Simulation summary

Within r2SCAN, Ta5W in C2/m is found to have a bulk modulus K of 217 GPa. Within r2SCAN+rVV10, CdSnSbP in Cc is found to have a bulk modulus K of 55 GPa. Within r2SCAN, stannite copper cadmium germanium sulfide is found to have a bulk modulus K of 77 GPa. NdScI3 in C2/m was studied in r2SCAN+rVV10, where its bulk modulus K equals 20 GPa. Within r2SCAN, BaGeWO6 in P312 is found to have a bulk modulus K of 104 GPa. G-phase Ta6Co16Ge7 was studied in r2SCAN, where its bulk modulus K equals 221 GPa. Within r2SCAN, thortveitite-type Ca2As2O7 in C2/m is found to have a bulk modulus K of 88 GPa. Within r2SCAN+U, Ruddlesden–Popper Sr4V3O10 is found to have a bulk modulus K of 157 GPa.